With HSEsol, we obtain for monoclinic LaCuSnS₃ (space group P2₁/m, monoclinic) a theoretical smallest direct gap of 2.160 eV.
Calculations on monoclinic Zn₂Cd₂Se₃Te (space group Pm, monoclinic) with SCAN yield a theoretical smallest direct gap of 0.509 eV.